| compound | symmetry | case | theory | remark | result |
|---|---|---|---|---|---|
| ordered Ge0.5Si0.5O2 | Cmmm | under +4.5% shear between [001] and [010] | rigid-ion Morse (force field) | - | energy relative to the unstrained structure 5.120 meV atom⁻¹; shear stress 4.226 GPa |
| alumotantite (aluminum tantalate) | - | (010) biaxial strain, ε = -0.8% | PBEsol | - | energy relative to the unstrained structure 1.824 meV atom⁻¹; average of the two in-plane principal stresses (tension taken as positive) -3.614 GPa |
| AlK8LiP4 | C2/m | (010) plane strained biaxially by +1.5%, remaining dimensions unchanged | SevenNet-l3i5 (machine-learned potential) | - | energy relative to the unstrained structure 1.489 meV atom⁻¹; average of the two in-plane principal stresses (tension taken as positive) 0.417 GPa |
| C14 TiZn2 | P63/mmc | +1.5% biaxial strain in the (0001) plane | BLYP | - | energy relative to the unstrained structure 3.834 meV atom⁻¹; average of the two in-plane principal stresses (tension taken as positive) 2.728 GPa |
| hawleyite (cadmium sulfide) | - | (001) biaxial strain, ε = -0.5% | PBE | - | energy relative to the unstrained structure 0.260 meV atom⁻¹; average of the two in-plane principal stresses (tension taken as positive) -0.237 GPa |
| ordered InP0.75Sb0.25 | Amm2 | under uniaxial strain of +2.4% in the [010] direction, other dimensions fixed | PBE | - | energy relative to the unstrained structure 4.641 meV atom⁻¹; applied uniaxial stress (σ > 0 for tension) 2.119 GPa |
| AlAuB7Ru3 | Pm | (001) biaxial strain, ε = -2% | PBEsol | doubtful | energy relative to the unstrained structure 7.021 meV atom⁻¹ |
| KNa2Cl3 | Immm | +1% uniaxial strain along [100] | PET-OMAD-S (machine-learned potential) | - | energy relative to the unstrained structure 0.219 meV atom⁻¹; applied uniaxial stress (σ > 0 for tension) 0.281 GPa |